Computed values

a-SiO2 with a surface OH coverage of 4.1 per nm², reaction O-H* + MoCl5 → O-MoCl4* + HCl at a full inhibitor layer of methanesulfonic acid (bound by MeSO3H + OH* → CH3SO3* + H2O; 3.4 per nm²), 1.45 nm² supercell / optB88-vdW//r2SCAN+rVV10 (remark: not checked against measurements; a higher saddle may lie on the way; one patch of a glass that a learned potential made; the slab has a lower form) / ΔE‡ relative to the separated reactants 1.73 eV / activation barrier relative to the adsorbed state 2.55 eV / shift of the transition-state energy by the inhibitor, inhibited less uninhibited surface, each at its best site 2.35 eV